First-principles data

Within DFT-PBEsol, tetragonal Al₂CuIr₂MnZr₂ [P4̄m2] (P4̄m2 configuration, 33% heteroatomic pairs) is found to have a density of states within about 0.4 eV of the Fermi level of 0.603 states/eV per atom and an energy relative to the P-4m2 order with 100% unlike pairs of 94.47 meV/atom.